Simulation summary

Task: estimate the r²SCAN+rVV10 result for BeZnO$_{2}$ [#122].
Answer: calculated density 4.94 g/cm3, formation energy with respect to competing phases 38 meV/atom and cohesive energy 5.10 eV atom⁻¹

Q: What does DFT (r2SCAN) give for GaFeLa$_{2}$O$_{6}$ [#14]?
A: The calculated density is 6.91 g/cm3, the formation energy with respect to competing phases is 5 meV/atom and the cohesive energy is 6.11 eV atom⁻¹.

Q: What does DFT (r2SCAN) give for ZnBaP$_{2}$O$_{7}$ [#2]?
A: The calculated density is 4.34 g/cm3, the formation energy with respect to competing phases is -24 meV/atom and the cohesive energy is 5.35 eV atom⁻¹.

Q: What does DFT (r2SCAN) give for Pr3Si2 [P4/mbm]?
A: The calculated density is 5.85 g/cm3, the formation energy with respect to competing phases is 1 meV/atom and the density of states at the Fermi energy is 0.71 per eV per atom.
Measurements on it find a density of 6.044 g/cm³ (X-ray).

Q: What does DFT (r2SCAN) give for monoclinic Cu$_{6}$La?
A: The calculated density is 8.28 g/cm3, the formation energy with respect to competing phases is 11 meV/atom, the cohesive energy is 4.01 eV atom⁻¹ and the density of states at the Fermi energy is 0.42 per eV per atom.

Q: What does r²SCAN+rVV10 give for Ac$_{5}$SrTe$_{8}$ [#82]?
A: The calculated density is 7.56 g/cm3, the formation energy with respect to competing phases is -7 meV/atom, the cohesive energy is 4.87 eV atom⁻¹ and the density of states at the Fermi energy is 0.52 per eV per atom.

Q: What does DFT (PBEsol) give for Rh$_{2}$BaSi$_{9}$ [#15]?
A: The calculated density is 4.83 g/cm3 and the formation energy with respect to competing phases is -51 meV/atom.

Task: estimate the DFT (r2SCAN) result for BiLiS$_{2}$ [#166].
Answer: calculated density 5.40 g/cm3, formation energy with respect to competing phases -5 meV/atom and cohesive energy 3.29 eV atom⁻¹

Task: estimate the DFT (LDA) result for Ti3Ru [Immm].
Answer: calculated density 6.90 g/cm3, formation energy with respect to competing phases 1 meV/atom and density of states at the Fermi energy 1.09 per eV per atom

Task: estimate the DFT (LDA) result for Co$_{2}$Mg$_{3}$Nd$_{4}$ [#10].
Answer: calculated density 6.03 g/cm3, formation energy with respect to competing phases 5 meV/atom and density of states at the Fermi energy 0.70 per eV per atom

Task: estimate the DFT (r2SCAN) result for PtCa$_{4}$O$_{6}$ [#167].
Answer: calculated density 5.34 g/cm3, formation energy with respect to competing phases 5 meV/atom and cohesive energy 5.40 eV atom⁻¹

Task: estimate the r²SCAN+rVV10 result for Pr$_{2}$N [#166].
Answer: calculated density 6.56 g/cm3, formation energy with respect to competing phases 43 meV/atom and density of states at the Fermi energy 0.37 per eV per atom

Q: What does DFT (r2SCAN) give for Y2Zn3 [Cmcm]?
A: The calculated density is 5.80 g/cm3, the formation energy with respect to competing phases is 25 meV/atom, the cohesive energy is 2.93 eV atom⁻¹ and the density of states at the Fermi energy is 0.68 per eV per atom.

Q: What does DFT (r2SCAN) give for BeRh$_{6}$Ce$_{2}$ [#225]?
A: The calculated density is 10.67 g/cm3, the formation energy with respect to competing phases is -9 meV/atom, the cohesive energy is 5.64 eV atom⁻¹ and the density of states at the Fermi energy is 0.89 per eV per atom.

Q: What does r²SCAN+rVV10 give for SnTe$_{2}$ [#140]?
A: The calculated density is 6.58 g/cm3, the formation energy with respect to competing phases is 90 meV/atom, the cohesive energy is 2.93 eV atom⁻¹ and the density of states at the Fermi energy is 0.07 per eV per atom.

Task: estimate the DFT (r2SCAN) result for Mg$_{2}$Sr$_{2}$As$_{3}$ [#12].
Answer: calculated density 4.09 g/cm3, formation energy with respect to competing phases 29 meV/atom and cohesive energy 3.40 eV atom⁻¹